Computed values

According to r2SCAN+rVV10, PtZrIrS<sub>5</sub> (P3m1) has a cell volume per atom of 20.3 A^3/atom.
According to HSE06+MBD-FI, Be<sub>2</sub>PdBr<sub>6</sub> (C2/m) (scheme: MBD-FI, parts: chains) has an interchain E<sub>b</sub> (HSE06+MBD-FI) of 85 meV/Å.
At the r2SCAN+DMFT at 600 K with a fixed double counting, paramagnetic level, MnAlB (Cmcm) (double counting: fixed, bands: r2scan, kelvin: 600) shows a DMFT bandgap E<sub>g</sub> in the PM phase of 0.0 eV, a largest long-lived local moment along one axis in paramagnetic DMFT of 0.87 μ_B and a largest instantaneous local magnetic moment along one axis from DMFT of 2.03 μ_B.
According to DFT-r2SCAN, Ti3Nb2Fe7 (P-3m1) has a maximum local magnetic moment of 2.58 μ_B, a saturation magnetic polarisation J<sub>s</sub> of 0.86 T, a spin polarization ratio at the Fermi energy (absolute value) of 35 % and a magnetic energy difference ΔE = E<sub>other</sub> − E<sub>FM</sub> (lowest-energy other order) of 4 meV per magnetic atom.
At the DFT-r2SCAN level, CuGa<sub>3</sub>O<sub>6</sub> (P2<sub>1</sub>/c) shows a cell volume per atom of 9.6 A^3/atom.
According to r2SCAN+rVV10, Mn<sub>3</sub>CoSb<sub>5</sub> (C222<sub>1</sub>) has a maximum local magnetic moment of 3.78 μ_B, a saturation magnetic polarisation J<sub>s</sub> of 0.71 T, a spin polarization ratio at the Fermi energy (absolute value) of 24 % and a magnetic energy difference ΔE = E<sub>other</sub> − E<sub>FM</sub> (lowest-energy other order) of 8 meV per magnetic atom.
According to DFT-r2SCAN, Cu<sub>7</sub>O<sub>3</sub> (R-3) has a total magnetic moment per atom of 0.00 μB per atom.
At the r2SCAN+U level, SrMoO<sub>2</sub> (P4/mmm) shows a shear modulus G of 74 GPa and a Young's modulus of 181 GPa.
Measurements on NaFeO2 (Pna21) find a formation enthalpy of -698.3 kJ/mol, or -1.809 eV/atom (orthorhombic, 298 K). At the DFT-HSE06 level, beta-sodium ferrite shows a ΔE<sub>f</sub> of -1.80 eV per atom.
According to DFT-r2SCAN, Cu<sub>2</sub>Ga<sub>5</sub>O<sub>2</sub>N (Cc) has a cell volume per atom of 13.8 A^3/atom.
At the DFT-r2SCAN level, MnFe<sub>4</sub>N<sub>5</sub> (I-4) shows a maximum local magnetic moment of 3.08 μ_B, a saturation magnetic polarisation J<sub>s</sub> of 0.00 T, a spin polarization ratio at the Fermi energy (absolute value) of 0.00 % and a magnetic energy difference ΔE = E<sub>other</sub> − E<sub>FM</sub> (lowest-energy other order) of -234 meV per magnetic atom.
According to DFT-HSE06, MgSi<sub>7</sub>As<sub>2</sub> (I-4m2) has a computed band gap of 0.70 eV.
According to DFT-r2SCAN, TbInZrS5 (Pnma) has a ΔE<sub>f</sub> of -1.61 eV per atom.
According to derived from diffusion Monte Carlo on cohesion (with LDA's fixed nodes) and from the RPA on formation and cohesion (on r2SCAN's orbitals), B<sub>4</sub>C (tetraboron carbide) (Cm) has a RPA underbinding in the cohesive energy of 0.47 eV per atom.
At the DFT-r2SCAN level, Ca<sub>2</sub>Ga<sub>2</sub>TaN<sub>5</sub> (P1) (nonmagnetic calculation) shows a ΔE<sub>f</sub> of -1.03 eV per atom.
According to a learned potential, on a structure that the potential relaxed and DFT didn't, CaAl<sub>2</sub>F<sub>8</sub> (R-3) has a V<sub>MLIP</sub> (MLIP-relaxed geometry, not DFT-relaxed) of 11.78 A^3/atom, a MLIP formation energy (MLIP-relaxed structure, no DFT relaxation) of -3.956 eV per atom and an energy relative to competing phases from a machine-learning potential, on a geometry optimized with the potential but not with DFT of 63 meV per atom.